Simulation summary

The (110) surface of Sr7Ge2S6 in Fmm2 was studied in r2SCAN meta-GGA, where its ionization potential equals 3.61 eV.

The (100) surface of La3YSi4O13 in P-1 was studied in r2SCAN meta-GGA, where its ionization potential equals 5.98 eV.